Simulation summary

[DFT (r2SCAN)] RuCoLa4 (P2_1/c): reflectance (450 nm) = 53 %, reflectance (550 nm) = 55 %, reflectance (633 nm) = 58 %, reflectance (650 nm) = 58 %
[DFT (r2SCAN)] Mo2Nb2C3 (C2/m): reflectance (450 nm) = 51 %, reflectance (550 nm) = 56 %, reflectance (633 nm) = 56 %, reflectance (650 nm) = 56 %
[DFT (r2SCAN)] MgRu2Ge (Cmcm): reflectance (450 nm) = 50 %, reflectance (550 nm) = 57 %, reflectance (633 nm) = 59 %, reflectance (650 nm) = 60 %
[DFT (r2SCAN)] Zn11AuSr (C2/m): reflectance (450 nm) = 72 %, reflectance (550 nm) = 72 %, reflectance (633 nm) = 72 %, reflectance (650 nm) = 72 %
[DFT (r2SCAN)] Sr3Au2Al4 (C2/m): reflectance (450 nm) = 33 %, reflectance (550 nm) = 62 %, reflectance (633 nm) = 72 %, reflectance (650 nm) = 73 %
[r2SCAN+rVV10] BiIn2Se (I4_1/amd): reflectance (450 nm) = 62 %, reflectance (550 nm) = 56 %, reflectance (633 nm) = 53 %, reflectance (650 nm) = 52 %
[DFT (r2SCAN)] CuNi4Sc5 (P4/mmm): reflectance (450 nm) = 35 %, reflectance (550 nm) = 31 %, reflectance (633 nm) = 39 %, reflectance (650 nm) = 42 %
[DFT (r2SCAN)] Ga2AuPdCa (I-4m2): reflectance (450 nm) = 57 %, reflectance (550 nm) = 72 %, reflectance (633 nm) = 70 %, reflectance (650 nm) = 72 %
[DFT (r2SCAN)] Zn5RhZr6 (Immm): reflectance (450 nm) = 50 %, reflectance (550 nm) = 55 %, reflectance (633 nm) = 55 %, reflectance (650 nm) = 55 %
[DFT (r2SCAN)] Zn5Au7Ca (Imm2): reflectance (450 nm) = 72 %, reflectance (550 nm) = 76 %, reflectance (633 nm) = 77 %, reflectance (650 nm) = 77 %
[DFT (r2SCAN)] Cr2V (I4/mmm): reflectance (450 nm) = 57 %, reflectance (550 nm) = 58 %, reflectance (633 nm) = 54 %, reflectance (650 nm) = 53 %
[DFT (r2SCAN)] Sc2RhGa3 (Fmmm): reflectance (450 nm) = 49 %, reflectance (550 nm) = 54 %, reflectance (633 nm) = 55 %, reflectance (650 nm) = 56 %
[DFT (r2SCAN)] InIr2Y3 (P4/mmm): reflectance (450 nm) = 41 %, reflectance (550 nm) = 47 %, reflectance (633 nm) = 53 %, reflectance (650 nm) = 53 %
[r2SCAN+rVV10] Pb6Se5 (C2/m): reflectance (450 nm) = 55 %, reflectance (550 nm) = 48 %, reflectance (633 nm) = 45 %, reflectance (650 nm) = 44 %
[DFT (r2SCAN)] LaPdP (P-6m2): reflectance (450 nm) = 43 %, reflectance (550 nm) = 45 %, reflectance (633 nm) = 54 %, reflectance (650 nm) = 54 %
[DFT (r2SCAN)] Cu3V4S8 (Cm): reflectance (450 nm) = 30 %, reflectance (550 nm) = 36 %, reflectance (633 nm) = 35 %, reflectance (650 nm) = 34 %
[DFT (r2SCAN)] AlZn2LaSi (Imm2): reflectance (450 nm) = 56 %, reflectance (550 nm) = 52 %, reflectance (633 nm) = 54 %, reflectance (650 nm) = 54 %
[DFT (r2SCAN)] Rh2NiLa (R-3m): reflectance (450 nm) = 56 %, reflectance (550 nm) = 60 %, reflectance (633 nm) = 65 %, reflectance (650 nm) = 66 %
[DFT (r2SCAN)] InAu2LaGe (P4/nmm): reflectance (450 nm) = 50 %, reflectance (550 nm) = 52 %, reflectance (633 nm) = 50 %, reflectance (650 nm) = 50 %
[DFT (r2SCAN)] NiZrSb (Pnma): reflectance (450 nm) = 45 %, reflectance (550 nm) = 48 %, reflectance (633 nm) = 48 %, reflectance (650 nm) = 48 %
[r2SCAN+rVV10] InCa2SbP (P2_1/m): reflectance (450 nm) = 36 %, reflectance (550 nm) = 43 %, reflectance (633 nm) = 50 %, reflectance (650 nm) = 51 %
[DFT (r2SCAN)] Ru3Mo (Imm2): reflectance (450 nm) = 68 %, reflectance (550 nm) = 67 %, reflectance (633 nm) = 67 %, reflectance (650 nm) = 67 %
[DFT (r2SCAN)] In3Au3Ba (Pmmn): reflectance (450 nm) = 59 %, reflectance (550 nm) = 57 %, reflectance (633 nm) = 63 %, reflectance (650 nm) = 66 %
[DFT (r2SCAN)] Y3RhZn2 (Cmmm): reflectance (450 nm) = 42 %, reflectance (550 nm) = 42 %, reflectance (633 nm) = 49 %, reflectance (650 nm) = 51 %
[r2SCAN+rVV10] TaZrSe4 (P2/m): reflectance (450 nm) = 26 %, reflectance (550 nm) = 38 %, reflectance (633 nm) = 43 %, reflectance (650 nm) = 42 %
[r2SCAN+rVV10] Cu2Fr3Br7 (I4/mmm): reflectance (450 nm) = 6 %, reflectance (550 nm) = 1 %, reflectance (633 nm) = 9 %, reflectance (650 nm) = 12 %
[r2SCAN+rVV10] Ni2PTe2 (P6_3/mmc): reflectance (450 nm) = 51 %, reflectance (550 nm) = 54 %, reflectance (633 nm) = 58 %, reflectance (650 nm) = 57 %
[DFT (r2SCAN)] TaAg2LaBa2O8 (P4/mmm): reflectance (450 nm) = 11 %, reflectance (550 nm) = 8 %, reflectance (633 nm) = 12 %, reflectance (650 nm) = 14 %
[DFT (r2SCAN)] Ru2SrGeP (I4mm): reflectance (450 nm) = 43 %, reflectance (550 nm) = 39 %, reflectance (633 nm) = 39 %, reflectance (650 nm) = 39 %
[DFT (r2SCAN)] CuRuMg4La2 (Amm2): reflectance (450 nm) = 55 %, reflectance (550 nm) = 57 %, reflectance (633 nm) = 59 %, reflectance (650 nm) = 59 %
[DFT (r2SCAN)] Mg4PdAu5 (C2/m): reflectance (450 nm) = 70 %, reflectance (550 nm) = 77 %, reflectance (633 nm) = 79 %, reflectance (650 nm) = 79 %
[DFT (r2SCAN)] PtAgAu (C2/m): reflectance (450 nm) = 55 %, reflectance (550 nm) = 59 %, reflectance (633 nm) = 61 %, reflectance (650 nm) = 62 %